DFT results

We ran r2SCAN meta-GGA on LiMgPO$_{4}$ (space group Pnma, orthorhombic) (300 K) and found that its lattice thermal conductivity is 5.4 W/(m K), its isotopically pure lattice thermal conductivity is 5.5 W/(m K), its lattice thermal conductivity in 100 nm grains is 4.3 W/(m K), its lattice thermal diffusivity is 2.0 mm²/s, its isochoric heat capacity is 2.75 MJ/(m³ K) and its heat capacity weighted anharmonic linewidth percent of frequency is 3.6. Experiment gives it a thermal conductivity of 7.1 W/(m K) (ceramic, tape sintered at 950 C).